Simulation summary

[r²SCAN+rVV10] orthorhombic perovskite cesium calcium iodide: closest Ca–I contact distance = 3.10 angstrom, closest Cs–I contact distance = 3.83 angstrom
[r²SCAN+rVV10] CaZrCl6 (P-31c): closest Zr–Cl contact distance = 2.47 angstrom, closest Ca–Cl contact distance = 2.73 angstrom
[r²SCAN+U] Ce2BrCl5 (Pm): closest Ce–Cl contact distance = 2.91 angstrom, closest Ce–Br contact distance = 3.06 angstrom
[r2SCAN] intermetallic MnCu4Zn3 (R-3m): closest Cu–Zn contact distance = 2.49 angstrom, closest Mn–Cu contact distance = 2.56 angstrom